Computed values

asymmetric Σ23 high-angle grain boundary of bcc Mo, (5 -14 3)/(-5 -13 6), 40.5°, hosting an O interstitial, MLIP stability rank 3/86 (rank 1 most stable), solute coverage 0.66 atoms/nm² | PBEsol + Landauer transport (remark: the same calculation in r2SCAN missed its lab check on pure metals' clean boundaries) | added area-specific resistance vs. the undoped boundary: 0.013 fΩ m² | AR: 0.904 fΩ m² | mean electron reflection probability for incidence from the (5 -14 3) grain: 53.5 % | mean electron reflection probability for incidence from the (-5 -13 6) grain: 52.9 % | Landauer conductance per unit cross-sectional area: 0.5880 ×10¹⁵ S/m²
Si impurity at the hcp Ru (11-24)[1-100] symmetric tilt GB, interstitial segregant, 3.1 atoms/nm² of boundary | LAK + Landauer transport (remark: the same calculation in r2SCAN missed its lab check on pure metals' clean boundaries; may not be converged) | added area-specific resistance vs. the undoped boundary: -0.085 fΩ m² | AR: 0.664 fΩ m² | R̄: 54.0 % | Landauer conductance per unit cross-sectional area: 0.8131 ×10¹⁵ S/m²
fcc Rh bicrystal with an asymmetric 52.2° Σ75 boundary (3 -4 0)∥(2 -11 10) and interstitial C at the boundary, MLIP stability rank 73/141 (rank 1 most stable), solute coverage 0.92 atoms/nm² | LAK + Landauer transport (remark: the same calculation in r2SCAN missed its lab check on pure metals' clean boundaries) | added area-specific resistance vs. the undoped boundary: 0.015 fΩ m² | AR: 0.417 fΩ m² | mean electron reflection probability for incidence from the (3 -4 0) grain: 49.7 % | mean electron reflection probability for incidence from the (2 -11 10) grain: 49.2 % | Landauer conductance per unit cross-sectional area: 1.184 ×10¹⁵ S/m²
Ru substituting for Al at the Σ9 (221)[1-10] symmetric tilt grain boundary in CsCl-type RuAl, 1.25 solute atoms per nm² | LAK + Landauer transport (remark: the same calculation in r2SCAN missed its lab check on pure metals' clean boundaries; may not be converged) | added area-specific resistance vs. the undoped boundary: 0.376 fΩ m² | AR: 1.28 fΩ m² | R̄: 63.7 % | Landauer conductance per unit cross-sectional area: 0.4989 ×10¹⁵ S/m²
S at the asymmetric 104° grain boundary (2 -3 5)/(-1 0 -1) in MnP-type NiSi, lowest-energy solute arrangement identified, 3.16 per nm² | PBEsol + Landauer transport (remark: the same calculation in r2SCAN missed its lab check on pure metals' clean boundaries; the solute changed the boundary's structure; a lower structure may exist; may not be converged) | added area-specific resistance vs. the undoped boundary: 0.29 fΩ m² | AR: 2.14 fΩ m² | mean electron reflection probability for incidence from the (2 -3 5) grain: 54.7 % | mean electron reflection probability for incidence from the (-1 0 -1) grain: 58.2 % | Landauer conductance per unit cross-sectional area: 0.2642 ×10¹⁵ S/m²
Mg at the Σ3 (112)[1-10] symmetric tilt grain boundary in fcc Cu, substituting for Cu, 6.39 solute atoms per nm² | PBEsol + Landauer transport (remark: the same calculation in r2SCAN missed its lab check on pure metals' clean boundaries; the solute changed the boundary's structure; may not be converged) | added area-specific resistance vs. the undoped boundary: 0.048 fΩ m² | AR: 0.152 fΩ m² | R̄: 14.6 % | Landauer conductance per unit cross-sectional area: 0.9637 ×10¹⁵ S/m²
interstitial C at the (113) twin boundary in C54 TiSi2, 2.79 solute atoms per nm², with a the shortest axis and c the longest | LAK + Landauer transport (remark: the same calculation in r2SCAN missed its lab check on pure metals' clean boundaries; may not be converged) | added area-specific resistance vs. the undoped boundary: 0.27 fΩ m² | AR: 1.93 fΩ m² | R̄: 53.8 % | Landauer conductance per unit cross-sectional area: 0.2792 ×10¹⁵ S/m²
Mo-site Mn in the (112)[1-10] symmetric tilt GB of MoSi2 (C11b), number of solute atoms per unit GB area = 4.89 nm⁻² | PBEsol + Landauer transport (remark: the same calculation in r2SCAN missed its lab check on pure metals' clean boundaries; the functionals differ widely on the added resistance; what a magnetic solute adds depends strongly on the functional; the functionals differ on the solute's moment; may not be converged; sensitive to the cell, as the crystal has few channels; its magnetic state is unsure) | added area-specific resistance vs. the undoped boundary: 13.2 fΩ m² | AR: 26.9 fΩ m² | R̄: 79.6 % | Landauer conductance per unit cross-sectional area: 0.02953 ×10¹⁵ S/m²
Si at the Σ5 (210)[001] symmetric tilt grain boundary of Ir (fcc), taking the place of iridium atoms, 1.21 solute atoms per square nanometre | PBEsol + spin-orbit coupling + Landauer transport (remark: the same calculation in r2SCAN missed its lab check on pure metals' clean boundaries; may not be converged) | added area-specific resistance vs. the undoped boundary: 0.102 fΩ m² | AR: 0.598 fΩ m² | R̄: 53.9 % | Landauer conductance per unit cross-sectional area: 0.9013 ×10¹⁵ S/m²
asymmetric (-5 -3 4)/(-3 2 1) boundary between θ-CuAl2 grains misoriented by 31° with oxygen in interstitial boundary sites, MLIP stability rank 12/88 (rank 1 most stable), solute coverage 0.91 atoms/nm² | r2SCAN + Landauer transport (remark: this method missed its lab check on pure metals' clean boundaries) | added area-specific resistance vs. the undoped boundary: 0.053 fΩ m² | AR: 1.05 fΩ m² | mean electron reflection probability for incidence from the (-5 -3 4) grain: 50.7 % | mean electron reflection probability for incidence from the (-3 2 1) grain: 49.1 % | Landauer conductance per unit cross-sectional area: 0.4744 ×10¹⁵ S/m²
NiAl (CsCl structure) Σ3 (111)[1-10] STGB containing interstitial C, number of solute atoms per unit GB area = 3.52 nm⁻² | r2SCAN + Landauer transport (remark: this method missed its lab check on pure metals' clean boundaries; may not be converged) | added area-specific resistance vs. the undoped boundary: 0.092 fΩ m² | AR: 0.791 fΩ m² | R̄: 46.1 % | Landauer conductance per unit cross-sectional area: 0.5823 ×10¹⁵ S/m²
Co at the symmetric Σ3 (111)[1-10] tilt GB in body-centered cubic W, interstitial segregant, 1.44 atoms/nm² of boundary | PBEsol + Landauer transport (remark: the same calculation in r2SCAN missed its lab check on pure metals' clean boundaries; may not be converged) | added area-specific resistance vs. the undoped boundary: -0.3 fΩ m² | AR: 1.11 fΩ m² | R̄: 50.7 % | Landauer conductance per unit cross-sectional area: 0.4578 ×10¹⁵ S/m²
interstitial C at the Σ11 (113)[1-10] symmetric tilt grain boundary in L12 Al3Sc, 0.9 solute atoms per nm² | LAK + Landauer transport (remark: the same calculation in r2SCAN missed its lab check on pure metals' clean boundaries; may not be converged) | added area-specific resistance vs. the undoped boundary: 0.1 fΩ m² | AR: 1.88 fΩ m² | R̄: 51.8 % | Landauer conductance per unit cross-sectional area: 0.2754 ×10¹⁵ S/m²